Calculated properties

optB88-vdW gives YSbSe (space group I4/mmm) a V/N of 26.0 Å3/atom.

GGA-PBEsol predicts that MgZnTl2F6 (space group Fm-3m) has a V/N of 13.7 Å3/atom.

GGA-PBEsol gives Hf2ZrNbN4 (space group Pmmm) a V/N of 11.3 Å3/atom.

PET-OMat-S (machine-learned potential) predicts that Mg2GeSiP4 (space group I-4) has a min. optical phonon freq. at Γ (imag. as negative) of 113.9 cm^-1.

HSEsol gives ZnZrRuRh (space group F-43m) a single-crystal elastic constant C44 of 91.52 GPa, a ν (Hill average) of 0.319, an aggregate compressional wave velocity V_P of 5.609 km/s, a speed of sound (shear waves, polycrystal) of 2.894 km/s and a Debye temperature from elastic constants of 391.9 K.

PET-OMAD-S (machine-learned potential) gives AgSn2Sb (space group R3m) a bulk elastic modulus of 58 GPa.

GGA-PBEsol gives Lu4Te3S3 (space group Pm) a direction-averaged hole mass m_h (harmonic mean) of 0.297 m₀, a Hill shear modulus of 21.53 GPa, a VRH-averaged elastic modulus E of 54.41 GPa, a maximum zone-centre vibrational frequency of the computational cell of 296.4 cm^-1, a ν (Hill average) of 0.264 and an aggregate compressional wave velocity V_P of 3.083 km/s.

HSE06 hybrid DFT predicts that Al5Sb3As2 (space group Cm) has a calculated direct band gap of 2.034 eV.